Computed values

We ran PBEsol on wurtzite zinc monoselenide (space group No. 186) and found that its bulk modulus is 66 GPa. In experiments on ZnSe (zincblende, F-43m), the bulk modulus is 62 GPa (ultrasonic).
When trigonal BeCdSSe (space group No. 156) (biaxial ε_∥ = -0.75%, (0001) plane) is calculated with PBEsol, the bulk modulus is 65 GPa.
When tetragonal ordered Ta₀.₅Nb₀.₅C (space group No. 123) is calculated with PBEsol, the bulk modulus is 334 GPa.
When graphite (carbon) (space group No. 194) (biaxial ε_∥ = +2.4%, (0001) plane) is calculated with rev-vdW-DF2, the bulk modulus is 128 GPa. Experimentally, unstrained C (graphite, P63/mmc) has a bulk modulus of 33 GPa (298 K).